First-principles data

Q: What does rev-vdW-DF2//r2SCAN+rVV10 give for the reaction O-[C4H12NSi]* + Hf(NO3)4 → O-Hf(NO3)3* + [C4H12NSi]NO3 at a full inhibitor layer of bis(dimethylamino)dimethylsilane (bound by SiMe2(NMe2)2 + H* → SiC4H12N* + C2H7N; 2.1 per nm²) on amorphous SiO2 with 4.1 OH per nm² (1.45 nm² cell) (remark: not checked against measurements; one patch of a glass that a learned potential made; the slab has a lower form)?
A: The transition-state energy (relative to the separated reactants) is 1.99 eV, the activation barrier (from the adsorbed state) is 2.44 eV, the reaction energy (from the separated reactants to the adsorbed products) is 0.47 eV and the reaction energy (from the separated reactants to the separated products) is 0.52 eV.

Task: estimate the DFT-r2SCAN result for an O atom (neighbours Ga at 1.88 Å (which has 4 O), Zn at 1.98 Å (4 O), In at 2.24 Å (7 O); 2.75 Å from the defect) at an O vacancy (charge +1; the missing O was bonded to 1 In, 2 Ga and 1 Zn; nearest metals Ga at 1.8 Å, Ga at 1.9 Å, In at 2.7 Å, Zn at 2.9 Å and Zn at 3.7 Å) in low-density a-InGaZnO4 model with ρ = 5.24 g·cm⁻³ (remark: not checked against measurements; a learned potential made the glass; this form is never the stable one in HSE06).
Answer: isotropic ¹⁷O hyperfine coupling -29.1 MHz, principal ¹⁷O hyperfine value (smallest in size) -16.9 MHz, principal ¹⁷O hyperfine value (middle in size) -17.4 MHz and principal ¹⁷O hyperfine value (largest in size) -53.1 MHz

Task: estimate the r2SCAN on r2SCAN+rVV10 geometries result for a C atom (in C5H13O2Si; bonded to 3 H and O; one of 2 alike) of the adsorbed product of the step O-H* + Si(nPr)(OMe)3 → O-Si(nPr)(OMe)2* + MeOH on hydroxylated m-HfO2(-111) slab with 2.3 singly coordinated and 2.3 bridge-bonded OH groups per nm² of surface (surface coverage 0.76 nm⁻²) (remark: the product may have lower forms).
Answer: Bader charge of C (ground state) 0.43 e, Bader charge of C (with the core hole, counting its charge) -0.59 e, adsorbate's gain of Bader electrons with the core hole (which overstates the charge transfer) 0.15 and range of the initial-state C 1s shifts over the like atoms (highest less lowest) 0.25 eV

Q: What does RPBE//rev-vdW-DF2 give for decomposition of adsorbed CH3CHC(O)CHCCHCHC to adsorbed CH3CHC(O)CHC and adsorbed CHCHC on the Ru(0001) surface (remark: not checked against measurements)?
A: The reaction energy (each species adsorbed separately) is 0.17 eV.

Q: What does B2GP-PLYP-D3(BJ)//ωB97X-D3(BJ) give for the gas-phase ion-pair formation e⁻ + SnCl3(NMe2) → SnCl2(NMe2)⁺ + Cl⁻ + e⁻ (remark: not checked against measurements)?
A: The thermochemical threshold energy at 0 K is 7.65 eV.

Q: What does DFT-HSE06 give for Sn substituting for Mo in free-standing monolayer 2H-MoSe2?
A: The highest stable charge is 1 e and the lowest stable charge is -2 e.

Q: What does transition-state theory on optB88-vdW//r2SCAN+rVV10 give for butanethiol adsorbed on (111)-oriented TiN terminated by a full monolayer of fluorine instead of the next plane of nitrogen (0.93 nm² surface unit cell, gas-phase pressure of 10 Pa) (remark: not checked against measurements)?
A: The log10 of the equilibrium fractional coverage by the intact molecule, ignoring reactions (250 °C) is -7.9.

Task: estimate the HSE06+rVV10 on r2SCAN+rVV10 geometries result for one In atom on a free-standing trigonal-prismatic (1H) MoSe2 monolayer lacking one Se atom in the upper face and the Se atom directly beneath it (landing site, 79 atoms in the sheet supercell).
Answer: highest filled level relative to the vacuum (on the atom's side) -5.26 eV and lowest empty level relative to the vacuum (on the atom's side) -4.15 eV

Q: What does harmonic transition-state theory on r2SCAN+rVV10//rev-vdW-DF2 give for decomposition of adsorbed CHNH to adsorbed CH and adsorbed NH on the W(110) surface (remark: the same calculation in rev-vdW-DF2 missed its lab check on barriers)?
A: The log10 of the forward rate constant in s⁻¹ (200 °C) is 7.4, the log10 of the forward rate constant in s⁻¹ (300 °C) is 8.4, the log10 of the forward rate constant in s⁻¹ (400 °C) is 9.1 and the log10 of the backward rate constant in s⁻¹ (300 °C, per site at unit coverages) is -5.3.

Task: estimate the HSE06-D3(BJ)//r2SCAN+rVV10 result for the reaction O-H* + O-HfCl3* → (O)2HfCl2* + HCl (later ligand exchange; following O-H* + HfCl4 → O-HfCl3* + HCl; the grafted Hf is bonded to one O and two OH of the surface) on hydroxyl-terminated α-Al2O3(0001), 15.3 bridging OH per nm² (in-plane supercell area 1.37 nm²) (remark: not checked against measurements).
Answer: reaction energy (to the separated products) 2.17 eV, reaction energy (to the separated products, at the best site found) 1.83 eV, reaction energy (to the adsorbed products, before desorption) 1.53 eV and desorption energy of the gaseous product 0.65 eV

Task: estimate the DFT-PBEsol result for Au_Rh at the 1/2⟨110⟩ edge dislocation in rhodium (space group Fm-3m, no. 225) (b = 1/2⟨110⟩, line direction ⟨112⟩, slip plane (111), defect spacing of 9.3 Å along the line).
Answer: distance from Au to its nearest atom (in the bulk) 2.71 Å and Löwdin charge of Au (in the bulk) 0.51 e

Q: What does RPBE//rev-vdW-DF2 give for the reaction MoF5(g) + 5/2 CH3CH(CH3)OH(g) → Mo(s) + 5/2 CH3C(CH3)O(g) + 5 HF(g) (remark: this method missed its lab check, putting depositions too far uphill)?
A: The electronic reaction energy is 2.14 eV, the reaction free energy with each gas at 1 bar (200 °C) is -0.85 eV, the reaction free energy with each gas at 1 bar (300 °C) is -1.41 eV and the reaction free energy with each gas at 1 bar (400 °C) is -1.97 eV.

Q: What does r2SCAN + T-matrix and Boltzmann transport give for a Fe-for-C substitution (Fe(C)) in 4H-silicon carbide (space group P6_3mc, no. 186) (4H host, 1×10²⁰ cm⁻³ of Fe shifted off k-type C sites, each with q = +2 and 2 unpaired e⁻, scattering by free electrons and holes ignored) (remark: this method missed its lab check on dopants that give free carriers; the defect's scattering is probably a little low; leaves out scattering by the defect's spin or reorientation)?
A: The mean phonon-defect scattering rate (2 THz) is 0.56 ns⁻¹, the mean phonon-defect scattering rate (3 THz) is 5.8 ns⁻¹, the mean phonon-defect scattering rate (4 THz) is 200 ns⁻¹, the mean phonon-defect scattering rate (6 THz) is 110 ns⁻¹, the mean phonon-defect scattering rate (8 THz) is 170 ns⁻¹ and the mean phonon-defect scattering rate (12 THz) is 150 ns⁻¹.

Q: What does DFT-r2SCAN give for AlN in the flat-layer P6_3/mmc-type hexagonal structure (planarity imposed), with Mg on 12.5% and Mo on 4.17% of cation sites (zero external stress, random alloy modelled by one Al40Mg6Mo2N48 SQS) (remark: not checked against measurements)?
A: The lattice constant a is 3.331 Å and the lattice constant c is 4.206 Å.